Computed values

* Au2Nb3Ti3 (R32): r2SCAN shortest Ti–Nb bond length 2.57 angstrom, shortest Ti–Au bond length 2.83 angstrom